Computed values

crystal & system & functional & remark & segregation energy from a substitutional site in bulk Mo (negative if bound) [eV] \\
\hline
Y at the Σ5 symmetric tilt grain boundary with [001] tilt axis and (210) GB plane in bcc Mo & substituting for Mo 2.4 Å from the boundary plane, one solute atom per 0.89 nm² & DFT-r2SCAN & this method missed its lab check & -0.58 \\